Simulation summary

compound, space group, system, theory, calculated band gap [eV]
tetragonal TiRh4Al5(110) surface, "P4/mmm, No. 123", 4.2 Å thick layer, HSE06, 0.00
monoclinic YCuSi3, "P2/m, No. 10", -, PBEsol, 0.00
orthorhombic MgCd2Hg2Te5(010) surface, "Imm2, No. 44", 9.2 Å thick layer, HSE06, 1.82
rhombohedral Ti2Ir3Sn2(11-20) surface, "R3m, No. 160", 11.0 Å thick layer, HSE06, 0.00
BaTiF6, R-3m, "(11-20) surface, 3.7 Å film", HISS+SOC, 8.13
NaCl-type NpAs(001) surface, -, 5.7 Å thick layer, LDA, 0.00
orthorhombic BaCaSnAs2, "Cmc2_1, No. 36", -, r2SCAN, 0.75
orthorhombic Ag2GeSiS4(110) surface, "Pmn2_1, No. 31", 10.3 Å thick layer, HSE06, 2.92
MgScRhPd, F-43m, -, BLYP, 0.00
tetragonal Sc5Ag4In(110) surface, "P4/mmm, No. 123", 4.8 Å thick layer, r2SCAN, 0.00
FeRh2Pt, I-4m2, -, r2SCAN, 0.00
orthorhombic NbRuP(001) surface, "Pnma, No. 62", 14.3 Å thick layer, r2SCAN, 0.00